We ran rev-vdW-DF2 on Np$_{4}$O$_{4}$I$_{3}$Br (I4mm, tetragonal) (remark: doubtful: the cell and its end members may not have kept one structure) and found that its formation energy referenced to the P4/nmm phases of NpOI and NpOBr is 4.252 meV per atom.
When a thin film exposing the (001) face of CaZnSn (about 8 Å thick (on the ordered crystal's own axes)) is calculated with WC, the electronic density of states near the Fermi level (within about 0.2 eV) is 0.280 states/eV per atom.
We ran r2SCAN+rVV10 on r-TiAl$_{2}$(001) (12.1 Å film) and found that its electronic density of states near the Fermi level (within about 0.2 eV) is 0.458 states/eV per atom.
In experiments on TiB2 (P6/mmm), the work function is 3.88 eV (thermionic constant term, thermionic emission). When the (10-11) surface of AlB2-type TiB2 (P6/mmm) (6.1 Å film) is calculated with r²SCAN, the E$_{vac}$ − E$_{F}$ is 4.47 eV.
When Pb at the Au position in alpha-TiAu (1 in 16) is calculated with PET-OMAD-S (machine-learned potential), the energy of substitution is 1.55 eV.
When a neutral vacant Li site (site 3 of 3) in Li$_{3}$CuCl$_{4}$ (R3m, rhombohedral) (32-atom cell) is calculated with HSE06 (remark: doubtful: a hybrid seldom loses a moment, so this one has probably kept a false state from its start), the theoretical maximum gap around the Fermi energy is 4.178 eV, the theoretical HOMO-LUMO gap is 0.000 eV, the cell spin magnetic moment is 0.000 μB and the largest atomic spin magnetic moment is 0.000 μB.
We ran PBEsol on a thin film exposing the (110) face of Sc$_{5}$GeS$_{4}$ (about 12 Å thick ({210} on the underlying cubic axes)) and found that its E$_{vac}$ − E$_{F}$ is 2.79 eV.
We ran PBEsol on Fe$_{3}$PtAl$_{4}$ (P4/mmm, tetragonal) and found that its a-axis lattice constant is 4.085 Å, its cell length c is 5.796 Å, its calculated density is 8.078 g/cm3, its mean nearest-neighbour (NN) spacing is 2.481 Å and its mean interatomic distance between platinum and its 8 nearest neighbouring atoms is 2.554 Å.
When VMo$_{2}$(110) (Cmcm, orthorhombic) (12.0 Å film) is calculated with r2SCAN+SOC, the surface energy σ is 3.49 J/m2.
When a neutral Rh-on-Hf antisite in Hf$_{3}$Rh$_{2}$In$_{3}$ (P31m, trigonal) (48-atom cell, from the pure elements) is calculated with PBEsol, the E$_{f}$ is 1.35 eV.
When Ag at the Mn position in full-Heusler MnFe$_{2}$Si (1 in 8) is calculated with PBEsol, the electronic density of states near the Fermi level (within about 0.4 eV) is 0.838 states/eV per atom, the spin polarisation of the electronic states near the Fermi level is 60.06 %, the cell spin magnetic moment is 18.37 μB and the largest atomic spin magnetic moment is 2.490 μB.
When a neutral Zn vacancy in Zr2Cu2Zn (P4/mbm) (30-atom cell, from the pure elements) is calculated with r²SCAN, the E$_{f}$ is 2.71 eV.
We ran LDA on Sr substituting for La in LaYIn6 (P4/mmm) (1 in 4) (remark: doubtful: it includes the strain energy of another functional's geometry) and found that its energy of substitution is 0.71 eV.
When PdIn$_{2}$(010) (Fddd, orthorhombic) (7.4 Å film) is calculated with r2SCAN+SOC (remark: doubtful: it includes the strain energy of another functional's geometry), the surface energy σ is 0.80 J/m2.
We ran HSE06 on Zn at the Mo position in alpha-MoB$_{2}$ (P6/mmm, hexagonal) (1 in 8) and found that its electronic density of states near the Fermi level (within about 0.4 eV) is 0.330 states/eV per atom.
When Hf substituting for Lu in Lu2MnSe4 (I41/amd) (1 in 8) is calculated with PBEsol, the energy of substitution is 1.52 eV.
We ran HSE06 on a neutral vacant Sb site in Ti$_{2}$TaSb (P4$_{2}$/mmc, tetragonal) (32-atom cell, from the pure elements) (remark: doubtful: it includes the strain energy of another functional's geometry) and found that its E$_{f}$ is 5.09 eV.
When Ga at the Fe position in L10 NiFe (P4/mmm, tetragonal) (1 in 16) is calculated with r²SCAN (remark: doubtful: it includes the strain energy of another functional's geometry), the energy of substitution is -0.47 eV.
When Ag at the Ir position in ScHfIr$_{2}$ (P4/mmm, tetragonal) (1 in 16) is calculated with PBEsol, the electronic density of states near the Fermi level (within about 0.4 eV) is 0.588 states/eV per atom.
When Mn$_{6}$Co$_{5}$Ni(001) (Immm, orthorhombic) (12.0 Å film) is calculated with BEEF-vdW, the electronic density of states near the Fermi level (within about 0.2 eV) is 0.962 states/eV per atom, the spin polarisation of the electronic states near the Fermi level is 31.43 % and the largest atomic spin magnetic moment is 3.437 μB.
We ran r²SCAN on Sn at the Ge position in GeSi$_{5}$ (Amm2, orthorhombic) (1 in 12) and found that its a-axis lattice constant is 6.388 Å, its unit-cell parameter b is 3.869 Å, its cell length c is 20.07 Å, its doped-site bond distance d$_{avg}$, averaged over the 4 nearest neighbours is 2.542 Å and its relative change in volume per atom is 0.611 %.
We ran vdW-DF-cx on a (10-11) film of CoPt4 (about 7 Å thick ({733} on the underlying cubic axes), with Ni for the outermost Pt) and found that its electronic density of states near the Fermi level (within about 0.2 eV) is 1.506 states/eV per atom, its spin polarisation of the electronic states near the Fermi level is -30.53 % and its largest atomic spin magnetic moment is 1.912 μB.
We ran r²SCAN on Hf$_{3}$Ge$_{2}$(101) (P4/mbm, tetragonal) (4.9 Å film) and found that its electronic density of states near the Fermi level (within about 0.2 eV) is 0.749 states/eV per atom.
When BaSrUNiO$_{6}$ (F-43m, cubic) is calculated with HSE06, the compression modulus is 128 GPa.